| crystal | symmetry | system | method | density of states N(E) averaged over approximately EF ± 0.4 eV [states/eV per atom] |
|---|---|---|---|---|
| Ti4SnC2P | P-6m2 | W substituting for Ti (site 2 of 2), 1 in 16 | DFT (r2SCAN) | 0.361 |
| intermetallic Ta₂WRu | Fm3̄m | neutral Ru-on-W antisite (Ru_W), supercell of 32 atoms | hybrid DFT (HSE06) | 0.284 |
| intermetallic NbW₃Mo₂ | Imma | - | vdW-DF3-opt2 | 0.488 |
| B2 PdCu | Pm3̄m | Mg incorporated on the Pd sublattice (Mg_Pd), 6.25% Mg doping | DFT (r2SCAN) | 0.538 |
| intermetallic TaCr₂ | Fd3̄m | Mo incorporated on the Ta sublattice (Mo_Ta), 12.5% Mo doping | optB86b-vdW | 1.137 |
| intermetallic TaCu₃Zn₂ | P4/mmm | Ti incorporated on the Ta sublattice (Ti_Ta), 1-in-4 replacement | DFT (r2SCAN) | 0.434 |
| L12 NbRu3 | Pm-3m | Si substituting for Ru, 1 in 24 | DFT-PBEsol | 1.015 |
| Co₃Si (cobalt silicide) | P6₃/mmc | As incorporated on the Si sublattice (As_Si), 1-in-6 replacement | optB88-vdW | 1.286 |
| Cu₂CdAlTe₄ (copper cadmium aluminum telluride) | Fmm2 | - | r2SCAN-L | 0.530 |
| A15 triniobium aluminide | Pm3̄n | - | DFT-PBEsol | 1.282 |
| HfPtSe₂Te₂ | P3̄m1 | S incorporated on the Te sublattice (S_Te), 1-in-8 replacement | hybrid DFT (HSE06) | 0.094 |
| intermetallic ZrTa₃Ga₂ | Fmm2 | - | HSEsol | 0.372 |
| intermetallic Mo₂NiAl₉ | P1 | neutral N interstitial defect (Nᵢ), supercell of 36 atoms | DFT (r2SCAN) | 0.364 |
| Ti₂Pt₂Se₇Te | Pm | - | DFT (r2SCAN) | 0.338 |
| HfWTi₃C₅ (hafnium tungsten titanium carbide) | R3m | neutral Ti-on-W antisite (Ti_W), supercell of 40 atoms | r2SCAN+SOC | 0.218 |
| Ru3Rh2CoAl6 | Immm | neutral Rh vacancy, 24-atom cell | optB86b-vdW | 0.415 |